Calculated properties

amorphous InGaZnO4 (cooled at 270 K/ps), O atom (bonded to 1 In and 2 Ga; 3.12 Å from the defect) at interstitial H (charge -1; as a hydroxyl; nearest metals In at 2.5 Å, In at 2.5 Å, In at 2.8 Å, Zn at 2.8 Å and In at 3.0 Å) by r2SCAN (remark: such values missed their lab check; a learned potential made the glass; metals trap two of the electrons, and in HSE06 such forms are almost never as stable as charge +1) => ¹⁷O C_Q 6.70 MHz, EFG tensor asymmetry 0.29